{"formula": "monoclinic Au3In2Bi", "sg": "C2/m", "xc": "PBEsol", "mean distance between the bismuth site and the 8 closest atoms [angstrom]": 2.980}